Calculated properties

SmTaN2 (Pnma) / r2SCAN / shear modulus: 140 GPa / Young's modulus: 348 GPa
CdSe (No. 154) / HSE06+D3 / net moment: 0.00 μB/atom